Computed values

compound	system	theory	remark	result
amorphous Si<sub>3</sub>N<sub>4</sub> film surface with NH<sub>2</sub> and NH site densities of 4.3 and 4.3 nm⁻², respectively	HfCl4 adsorbed on a full inhibitor layer of acetylacetone (enol) (bound by Hacac + NH2* → C5H7O2* + NH3; 3.4 per nm²), surface cell area 1.16 nm²	transition-state theory on ωB97M-V//r2SCAN+rVV10	not checked against measurements; one patch of a glass that a learned potential made; the slab has a lower form; with estimated vibrations	Arrhenius parameter E<sub>a</sub> of molecular desorption at 250 °C 1.43 eV; log10(k<sub>des</sub>/s⁻¹) for molecular desorption at 150 °C 1.8; log10(k<sub>des</sub>/s⁻¹) for molecular desorption at 250 °C 5.0; log10(k<sub>des</sub>/s⁻¹) for molecular desorption at 350 °C 7.2
amorphous Al<sub>2</sub>O<sub>3</sub> film surface with an areal OH density of 7.2/nm²	pentanenitrile adsorbed, surface cell area 1.11 nm²	transition-state theory on r2SCAN+rVV10	not checked against measurements; one patch of a glass that a learned potential made; the slab has a lower form	Arrhenius parameter E<sub>a</sub> of molecular desorption at 250 °C 1.06 eV; base-10 logarithm of the Arrhenius A factor for non-dissociative desorption in s⁻¹ at 250 °C 17.7; log10(k<sub>des</sub>/s⁻¹) for molecular desorption at 150 °C 5.1; log10(k<sub>des</sub>/s⁻¹) for molecular desorption at 250 °C 7.5; log10(k<sub>des</sub>/s⁻¹) for molecular desorption at 350 °C 9.1; log10(k<sub>des</sub>/s⁻¹) for molecular desorption at 450 °C 10.3
methyl-terminated amorphous SiO<sub>2</sub> with residual OH (2.8 Si-CH<sub>3</sub> and 1.4 OH per nm²), a model of SiOCH	H2 adsorbed on a full inhibitor layer of octylphosphonic acid (bound by OctPO3H2 + OH* → PC8H18O3* + H2O; 0.7 per nm²), surface cell area 1.45 nm²	transition-state theory on optB88-vdW//r2SCAN+rVV10	r2SCAN+rVV10 missed its lab check on layers' densities and losses; one patch of a glass that a learned potential made; the slab may have a lower form	Arrhenius parameter E<sub>a</sub> of molecular desorption at 250 °C 0.12 eV; log10(k<sub>des</sub>/s⁻¹) for molecular desorption at 150 °C 11.4; log10(k<sub>des</sub>/s⁻¹) for molecular desorption at 250 °C 11.7; log10(k<sub>des</sub>/s⁻¹) for molecular desorption at 350 °C 11.9; log10(k<sub>des</sub>/s⁻¹) for molecular desorption at 450 °C 12.0
clean (0001) surface of ruthenium	butanoic acid adsorbed, surface cell area 1.01 nm²	transition-state theory on r2SCAN+rVV10	-	Arrhenius parameter E<sub>a</sub> of molecular desorption at 250 °C 1.21 eV; base-10 logarithm of the Arrhenius A factor for non-dissociative desorption in s⁻¹ at 250 °C 17.3; log10(k<sub>des</sub>/s⁻¹) for molecular desorption at 150 °C 2.9; log10(k<sub>des</sub>/s⁻¹) for molecular desorption at 250 °C 5.7; log10(k<sub>des</sub>/s⁻¹) for molecular desorption at 350 °C 7.5; log10(k<sub>des</sub>/s⁻¹) for molecular desorption at 450 °C 8.9